{"compound": "NaScO₂ (sodium scandium oxide)", "space_group": "R3̄m", "method": "mTASK", "remark": "doubtful", "hole conductivity effective mass (directional harmonic mean) [m_e]": 1.149}
{"compound": "C₂₈H₂₆N₄S₄", "space_group": "P1̄", "system": "under 3 GPa", "method": "rVV10", "remark": "doubtful: the cell isn't fully relaxed; without LO-TO splitting", "highest phonon wavenumber at q = 0 (without LO–TO splitting) [cm-1]": 3052}
{"compound": "MgPbSSe", "space_group": "R3m", "system": "+1.2% uniaxial strain along [0001]", "method": "LDA", "strain energy per atom [meV per atom]": 0.766, "σ (uniaxial, tension positive) [GPa]": 0.950}
{"compound": "AlIn₅N₅As", "space_group": "P6̄m2", "method": "rev-vdW-DF2", "DOS near E_F (about ±0.4 eV) [states/eV per atom]": 0.152}
{"compound": "Sn2BO3Br", "space_group": "P321", "method": "MACE-MPA-0 (machine-learned potential)", "remark": "without LO-TO splitting", "highest phonon wavenumber at q = 0 (without LO–TO splitting) [cm-1]": 1106}
{"compound": "α-MoB₂", "space_group": "P6/mmm", "method": "rev-vdW-DF2", "single-crystal elastic constant C13 [GPa]": 217.6, "single-crystal elastic constant C33 [GPa]": 408.1, "single-crystal elastic constant C44 [GPa]": 148.4, "ν_VRH": 0.265, "speed of sound (longitudinal, polycrystalline) [km s⁻¹]": 8.442, "transverse acoustic velocity v_T in polycrystalline form [km s⁻¹]": 4.774}
{"compound": "Mg₈Pt₄Pd₂ZnCu", "space_group": "P2/m", "method": "HSE06", "calculated bandgap [eV]": 0.0}
{"compound": "RbIF", "space_group": "I4/mmm", "method": "PET-MAD-S 1.6 (machine-learned potential)", "bulk elastic modulus [GPa]": 21}